First-principles data

formula & space group & case & theory & conduction band minimum below the vacuum level [eV] \\
\hline
Na3BiO4 & I-42m & (100) surface, 10.5 Å film & DFT (PBE) & 5.03 \\
MoCoSi(110) slab & F$\bar{4}$3m, cubic & 7.8 Å film & DFT (PBE) & 4.72 \\
ordered Zr$_{0.5}$Hf$_{0.5}$O$_{2}$(100) slab & I$\bar{4}$m2, tetragonal & 4.0 Å film & DFT (PBE) & 2.83 \\
ordered AlAs$_{0.8}$Sb$_{0.2}$(11$\bar{2}$0) slab & R3m, rhombohedral & 6.1 Å film & revPBE+D3(BJ) & 5.04 \\
In3Ga2P3As2 & Imm2 & (010) surface, 4.0 Å film & PBE0 & 3.02 \\
Mg$_{2}$CdO$_{3}$(010) slab & Immm, orthorhombic & 9.0 Å film & revPBE & 2.85 \\
alpha-lithium aluminum oxide(11$\bar{2}$0) slab & R$\bar{3}$m, rhombohedral & 8.4 Å film & DFT (PBEsol) & 2.32 \\
Ga3Al2P4As & Cm & (010) surface, 3.9 Å film & HSE06@PBE & 3.45 \\